{"compound": "Mn2Ge", "space_group": "P-62m", "method": "DFT (r2SCAN)", "net moment [μB/atom]": 2.01}
{"compound": "Ti5Cu4Al", "space_group": "P4/mmm", "system": "on the lattice of Ti5Ru4Al", "method": "BLYP", "net moment [μB/atom]": 0.26}